First-principles data

## tetradymite-type Sb₂SeTe₂, neutral antisite Se on the Sb sublattice (Se(Sb)), under +2% of biaxial strain in the (0001) plane, 35-atom cell
PBE+D3(BJ) results
average outward breathing displacement of the defect's nearest neighbours: 0.036 Å
greatest distance moved by any host atom: 0.268 Å

## Sn2GeSiO8 [Cmm2], neutral O vacancy (site 4 of 4), 24-atom cell
DFT (PBEsol) results
average outward breathing displacement of the defect's nearest neighbours: -0.060 Å
greatest distance moved by any host atom: 0.357 Å

## ordered In₀.₅Al₁.₅O₃ [R3, No. 146], neutral missing Al atom (v(Al)) (site 3 of 3), 40-atom cell
DFT (PBEsol) results
average outward breathing displacement of the defect's nearest neighbours: 0.199 Å
greatest distance moved by any host atom: 0.281 Å

## ordered In₀.₄Ga₀.₆As [Cm, No. 8], neutral missing As atom (v(As)) (site 2 of 5), 40-atom cell
DFT (PBEsol) results
average outward breathing displacement of the defect's nearest neighbours: -0.247 Å
greatest distance moved by any host atom: 0.452 Å

## delafossite CuRhO₂ [R3̄m, No. 166], neutral missing Cu atom (v(Cu)), under +3% of biaxial strain in the (0001) plane, 28-atom cell
DFT (PBEsol) results
average outward breathing displacement of the defect's nearest neighbours: 0.062 Å
greatest distance moved by any host atom: 0.133 Å

## CuAlGe2P4 [I-4], neutral P-on-Al antisite, 32-atom cell
DFT (PBE) results
average outward breathing displacement of the defect's nearest neighbours: -0.101 Å
greatest distance moved by any host atom: 0.111 Å

## CaAgAs [P31m, No. 157], neutral missing As atom (v(As)) (next to 6 Ag and 3 Ca), 27-atom cell
DFT (r2SCAN) results
average outward breathing displacement of the defect's nearest neighbours: -0.116 Å
greatest distance moved by any host atom: 0.154 Å

## NiCo₂Si₆ [P3̄m1, No. 164], neutral antisite Si on the Co sublattice (Si(Co)), 36-atom cell
DFT (PBEsol) results
average outward breathing displacement of the defect's nearest neighbours: 0.132 Å
greatest distance moved by any host atom: 0.154 Å

## HfZr4Se10 [R-3m], neutral Se vacancy (site 3 of 5), 45-atom cell
DFT (PBEsol) results
average outward breathing displacement of the defect's nearest neighbours: 0.018 Å
greatest distance moved by any host atom: 0.461 Å

## OsRuAl₄ [C2/m, No. 12], neutral antisite Ru on the Os sublattice (Ru(Os)), 36-atom cell
DFT (PBEsol) results
average outward breathing displacement of the defect's nearest neighbours: -0.003 Å
greatest distance moved by any host atom: 0.012 Å

## PbZnO2 [P4/nmm], neutral O vacancy (next to 4 Pb), 32-atom cell
DFT (PBEsol) results
average outward breathing displacement of the defect's nearest neighbours: -0.088 Å
greatest distance moved by any host atom: 0.140 Å

## PtNi₃Al₄ [P4/mmm, No. 123], neutral missing Al atom (v(Al)) (13-fold site), 32-atom cell
DFT (r2SCAN) results
average outward breathing displacement of the defect's nearest neighbours: -0.018 Å
greatest distance moved by any host atom: 0.086 Å

## BeNi3Al2 [Cmmm], neutral Al-on-Ni antisite (12-fold site), 24-atom cell
DFT (PBE) results
average outward breathing displacement of the defect's nearest neighbours: 0.053 Å
greatest distance moved by any host atom: 0.241 Å

## ordered Ge₀.₅Si₂.₅N₄ [Pm, No. 6], neutral missing N atom (v(N)) (site 5 of 8), 28-atom cell
DFT (PBE) results
average outward breathing displacement of the defect's nearest neighbours: -0.041 Å
greatest distance moved by any host atom: 0.044 Å

## Ti6ZnSn [P-6m2], neutral Ti vacancy (site 2 of 2), 24-atom cell
DFT (PBEsol) results
average outward breathing displacement of the defect's nearest neighbours: -0.015 Å
greatest distance moved by any host atom: 0.092 Å

## LiAl₅O₈ [Pmna, No. 53], neutral missing Al atom (v(Al)) (site 3 of 3), 28-atom cell
DFT (PBEsol) results
average outward breathing displacement of the defect's nearest neighbours: 0.173 Å
greatest distance moved by any host atom: 0.249 Å